- ZrHf2W [P4/mmm, No. 123], constrained to the ZrTi2W lattice: r2SCAN basal-plane resistivity scaling figure of merit (ρ_0λ) 4.744 10⁻¹⁶ Ω m², ρ_0λ along c 9.744 10⁻¹⁶ Ω m²
- Zr2CAs [R3m, No. 160]: r2SCAN basal-plane resistivity scaling figure of merit (ρ_0λ) 12.69 10⁻¹⁶ Ω m², ρ_0λ along c 27.19 10⁻¹⁶ Ω m²
- MoRhAl [I4mm, No. 107]: r2SCAN basal-plane resistivity scaling figure of merit (ρ_0λ) 12.96 10⁻¹⁶ Ω m², ρ_0λ along c 28.86 10⁻¹⁶ Ω m²
- Ba2Cu [P-3m1]: PBEsol basal-plane resistivity scaling figure of merit (ρ_0λ) 23.65 10⁻¹⁶ Ω m², ρ_0λ along c 22.13 10⁻¹⁶ Ω m²
- InZn [I4_1/amd, No. 141]: PBEsol basal-plane resistivity scaling figure of merit (ρ_0λ) 6.947 10⁻¹⁶ Ω m², ρ_0λ along c 5.534 10⁻¹⁶ Ω m²
- TiPtPd2 [P4/mmm, No. 123], constrained to the HfPtPd2 lattice: r2SCAN basal-plane resistivity scaling figure of merit (ρ_0λ) 34.74 10⁻¹⁶ Ω m², ρ_0λ along c 43.44 10⁻¹⁶ Ω m²
- LaCuGa2 [R-3m]: r2SCAN basal-plane resistivity scaling figure of merit (ρ_0λ) 13.18 10⁻¹⁶ Ω m², ρ_0λ along c 21.18 10⁻¹⁶ Ω m²
- SrAu3 [R-3m, No. 166]: r2SCAN basal-plane resistivity scaling figure of merit (ρ_0λ) 15.21 10⁻¹⁶ Ω m², ρ_0λ along c 47.05 10⁻¹⁶ Ω m²
- Nb [Im-3m, No. 229], [001] axis strained uniaxially by +1.5%: BLYP basal-plane resistivity scaling figure of merit (ρ_0λ) 3.999 10⁻¹⁶ Ω m², ρ_0λ along c 4.057 10⁻¹⁶ Ω m², strain energy E_s 1.440 meV per atom, tension-positive uniaxial stress 1.878 GPa
- Ba2Au [P-3m1, No. 164]: WC basal-plane resistivity scaling figure of merit (ρ_0λ) 26.45 10⁻¹⁶ Ω m², ρ_0λ along c 21.48 10⁻¹⁶ Ω m²
- Sc2SeP [R-3m, No. 166]: r2SCAN basal-plane resistivity scaling figure of merit (ρ_0λ) 13.19 10⁻¹⁶ Ω m²
- LaYPd2 [P4/mmm, No. 123], constrained to the LaYAg2 lattice: PBEsol basal-plane resistivity scaling figure of merit (ρ_0λ) 9.963 10⁻¹⁶ Ω m², ρ_0λ along c 11.19 10⁻¹⁶ Ω m²